Within Stillinger-Weber (force field), zinc-blende gallium mononitride (-2.4% equibiaxial strain in (001)) is found to have an energy relative to the unstrained structure of 13.95 meV per atom and a ⟨σ∥⟩ (tension positive) of -8.311 GPa.
Within SCAN+rVV10, HfO₂ (hafnium(IV) oxide) (space group Pca2₁) (+2% equibiaxial strain in (100)) is found to have an energy relative to the unstrained structure of 13.14 meV per atom and a ⟨σ∥⟩ (tension positive) of 9.626 GPa.
cubic zinc dioxide (-1.5% equibiaxial strain in (001)) was studied in PBEsol, where its energy relative to the unstrained structure equals 3.680 meV per atom and its ⟨σ∥⟩ (tension positive) equals -4.217 GPa.
Within PET-OMat-S (machine-learned potential), GeO₂ (germanium(IV) oxide) (space group Ima2) (-1% uniaxial deformation along [100]) is found to have an energy relative to the unstrained structure of 0.259 meV per atom and a uniaxial normal stress (compression negative) of -0.402 GPa.
Within PBEsol, MgHg₅Se₄Te₂ (space group P3m1) (+2% equibiaxial strain in (0001)) is found to have an energy relative to the unstrained structure of 5.794 meV per atom and a ⟨σ∥⟩ (tension positive) of 1.509 GPa.
Within vdW-DF-cx, Cd₃GeI₈ (space group R3̄m) (+1% equibiaxial strain in (0001)) is found to have an energy relative to the unstrained structure of 1.078 meV per atom and a ⟨σ∥⟩ (tension positive) of 0.478 GPa.
ZrTi₂Ni₃Si₃ (space group P3m1) (+1.5% equibiaxial strain in (0001)) was studied in r²SCAN, where its energy relative to the unstrained structure equals 6.716 meV per atom and its ⟨σ∥⟩ (tension positive) equals 4.726 GPa.
Ga2AlNP2 (space group Imm2) (-2% biaxial strain in the (001) plane) was studied in LDA, where its energy relative to the unstrained structure equals 7.405 meV per atom and its ⟨σ∥⟩ (tension positive) equals -3.664 GPa.
ε1-tricopper germanide (space group Pmmn) (+3% equibiaxial strain in (010)) was studied in PBEsol (remark: doubtful), where its energy relative to the unstrained structure equals 12.44 meV per atom.
zinc-blende gallium monoarsenide (-1% equibiaxial strain in (110)) was studied in Tersoff (force field), where its energy relative to the unstrained structure equals 1.914 meV per atom and its ⟨σ∥⟩ (tension positive) equals -1.355 GPa.
Within rev-vdW-DF2, Cs₃RbLi₂P₂ (space group Pm) (-3% uniaxial deformation along [100]) is found to have an energy relative to the unstrained structure of 0.866 meV per atom and a uniaxial normal stress (compression negative) of -0.267 GPa.
3C-carborundum (+0.5% equibiaxial strain in (110)) was studied in GFN1-xTB (tight binding), where its energy relative to the unstrained structure equals 0.808 meV per atom and its ⟨σ∥⟩ (tension positive) equals 2.295 GPa.